First-principles data

Within rev-vdW-DF2, the band of the symmetric N-C stretch of CH3 bonded to N (one mode per cell) at the reacting site after the step O-H* + SiMe3(NMe2) → O-SiMe2(NMe2)* + CH4 on amorphous SiO2 slab bearing 4.1 OH per square nanometer of surface (cell area 1.5 nm²) (remark: one small patch, and a learned potential made the glass; the product may have lower forms) is found to have a mean length of the stretching bonds of 1.479 Å.